{"formula": "rhombohedral TaNb6N7", "sg": "No. 148", "case": "at 9 GPa", "xc": "DFT-r2SCAN", "lattice parameter along the a axis [angstrom]": 8.246, "c-axis length [angstrom]": 7.474, "crystal density [g/cm3]": 9.468, "avg. NN distance r_NN [angstrom]": 2.128, "shortest Ta nearest-neighbour distance [angstrom]": 2.105, "d_max from Ta to its first coordination shell [angstrom]": 2.105}
{"formula": "orthorhombic Ti2Pt2GeSi", "sg": "No. 31", "case": "+0.5% uniaxial strain along [010]", "xc": "DFT-r2SCAN", "lattice parameter along the a axis [angstrom]": 3.827, "b lattice parameter [angstrom]": 6.431, "c-axis length [angstrom]": 7.422, "crystal density [g/cm3]": 10.66, "avg. NN distance r_NN [angstrom]": 2.494, "shortest Ti nearest-neighbour distance [angstrom]": 2.648}
{"formula": "monoclinic CoAgCu2", "sg": "No. 12", "xc": "DFT-PBE", "lattice parameter along the a axis [angstrom]": 8.665, "b lattice parameter [angstrom]": 2.626, "c-axis length [angstrom]": 4.742, "crystal density [g/cm3]": 9.162, "avg. NN distance r_NN [angstrom]": 2.580, "lattice angle β of the conventional cell [deg]": 99.17}
{"formula": "orthorhombic Ca2NdFe3O7", "sg": "No. 25", "xc": "PBE+U", "lattice parameter along the a axis [angstrom]": 3.685, "b lattice parameter [angstrom]": 4.081, "c-axis length [angstrom]": 23.37}
{"formula": "orthorhombic AgCuO", "sg": "No. 67", "xc": "DFT-PBEsol", "lattice parameter along the a axis [angstrom]": 5.930, "crystal density [g/cm3]": 7.084, "avg. NN distance r_NN [angstrom]": 1.907}
{"formula": "orthorhombic Sc2GaAlN4", "sg": "No. 44", "xc": "DFT-PBEsol", "lattice parameter along the a axis [angstrom]": 4.361, "b lattice parameter [angstrom]": 4.370, "c-axis length [angstrom]": 17.10, "crystal density [g/cm3]": 4.946, "avg. NN distance r_NN [angstrom]": 2.083}
{"formula": "BaSrZn2O2S2", "sg": "Amm2", "case": "-2.25% biaxial strain in the (001) plane", "xc": "DFT-PBEsol", "lattice parameter along the a axis [angstrom]": 5.818, "b lattice parameter [angstrom]": 3.765, "c-axis length [angstrom]": 12.81, "crystal density [g/cm3]": 5.348, "avg. NN distance r_NN [angstrom]": 2.230, "shortest O nearest-neighbour distance [angstrom]": 1.962}
{"formula": "ZnLa2P2Te", "sg": "P-6m2", "xc": "DFT-PBE", "lattice parameter along the a axis [angstrom]": 4.595, "c-axis length [angstrom]": 11.04, "crystal density [g/cm3]": 4.382, "avg. NN distance r_NN [angstrom]": 2.640, "shortest P nearest-neighbour distance [angstrom]": 2.214, "d_max from P to its first coordination shell [angstrom]": 2.214}
{"formula": "RbTmCoF6", "sg": "Imma", "xc": "PBE+U", "lattice parameter along the a axis [angstrom]": 7.608, "b lattice parameter [angstrom]": 8.029, "c-axis length [angstrom]": 11.11}
{"formula": "In2AsSb", "sg": "P3m1", "case": "+1% biaxial strain in the (0001) plane", "xc": "DFT-PBE", "lattice parameter along the a axis [angstrom]": 4.571, "c-axis length [angstrom]": 7.412, "crystal density [g/cm3]": 5.279, "avg. NN distance r_NN [angstrom]": 2.744, "shortest In nearest-neighbour distance [angstrom]": 2.692, "d_max from In to its first coordination shell [angstrom]": 2.881}
{"formula": "Na2CaSnO4", "sg": "C2/m", "xc": "DFT-PBEsol", "lattice parameter along the a axis [angstrom]": 11.13, "b lattice parameter [angstrom]": 3.257, "c-axis length [angstrom]": 5.725, "crystal density [g/cm3]": 4.370, "avg. NN distance r_NN [angstrom]": 2.197, "lattice angle β of the conventional cell [deg]": 100.3}
{"formula": "monoclinic Br2Cl3F3", "sg": "No. 8", "xc": "PBE+D3(BJ)", "lattice parameter along the a axis [angstrom]": 8.675, "c-axis length [angstrom]": 6.490, "crystal density [g/cm3]": 2.878, "avg. NN distance r_NN [angstrom]": 2.087, "lattice angle β of the conventional cell [deg]": 92.48, "shortest Br nearest-neighbour distance [angstrom]": 1.854}